First-principles data

formula & symmetry & functional & result \\
\hline
MnCu$_3$ & I4/mmm, #139 & r2SCAN with spin–orbit coupling & magnetocrystalline anisotropy constant -0.61 MJ/m³; E$_{MCA}$ -0.19 meV per magnetic atom \\
CoPdCu & P4/nmm, #129 & r2SCAN with spin–orbit coupling & magnetocrystalline anisotropy constant 0.92 MJ/m³; E$_{MCA}$ 0.22 meV per magnetic atom; magnetocrystalline anisotropy field μ₀H_A 3.5 T; magnetic hardness parameter κ 1.63; upper limit of the energy product 86 kJ/m³ \\
NaCrGeSe$_3$ & P2$_1$/m, #11 & r2SCAN with spin–orbit coupling & magnetocrystalline anisotropy constant 0.0072 MJ/m³; E$_{MCA}$ 0.0061 meV per magnetic atom \\
FeIr & C2/m & r2SCAN with spin–orbit coupling & magnetocrystalline anisotropy constant 12.5 MJ/m³; E$_{MCA}$ 2.1 meV per magnetic atom \\